First-principles data

According to HSEsol, Pb substituting for Pt in A15 V3Pt (Pm-3n) (1 in 8) has a density of states within about 0.4 eV of the Fermi level of 0.701 states/eV per atom.
According to r2SCAN+D3(BJ)-ATM, the neutral point defect Mo_{Ti} (6-fold site) in Ti2Mo2S7Te (P3m1) (supercell of 36 atoms) has a density of states within about 0.4 eV of the Fermi level of 0.290 states/eV per atom, a spin polarisation near the Fermi level of 36.99 % and a largest spin moment on one atom of 0.759 μB.
At the r2SCAN+SOC level, Mg5Pt6Al (Immm) shows a density of states within about 0.4 eV of the Fermi level of 0.219 states/eV per atom.
According to HISS, Ta3W2Mo3 (R-3m) has a density of states within about 0.4 eV of the Fermi level of 0.485 states/eV per atom.
According to HSE06, the neutral point defect V_{Nb} (site 2 of 5) in TiNb14Al (P4/mmm) (supercell of 32 atoms) has a density of states within about 0.4 eV of the Fermi level of 0.847 states/eV per atom.
At the PBEsol level, Cs2HgF5 (P4/mmm) shows a density of states within about 0.4 eV of the Fermi level of 0.443 states/eV per atom.
According to HSE03, Pt2Cu3 (C2/m) has a density of states within about 0.4 eV of the Fermi level of 0.375 states/eV per atom.
At the HSE06 level, the neutral point defect V_{N} (next to 1 Mo and 5 W) in ordered W0.75Mo0.25N (Pmn2_1) (supercell of 32 atoms) shows a density of states within about 0.4 eV of the Fermi level of 0.379 states/eV per atom.